Computed values

According to DD-r2SCANH with spin-orbit coupling, Na3Sr3Bi2P (P-62m) has a DD-r2SCANH minimum direct gap minus fundamental gap of 0.00 eV. According to DD-r2SCANH with spin-orbit coupling, MgSb4O8 (P-1, no. 2) has a DD-r2SCANH minimum direct gap minus fundamental gap of 0.30 eV. According to DD-r2SCANH with spin-orbit coupling, RbAlO2 (rubidium aluminate) (I-42d, no. 122) has a DD-r2SCANH minimum direct gap minus fundamental gap of 0.00 eV. At the DD-r2SCANH with spin-orbit coupling level, Na2ZnGeS4 (I-4, no. 82) shows a DD-r2SCANH minimum direct gap minus fundamental gap of 0.00 eV.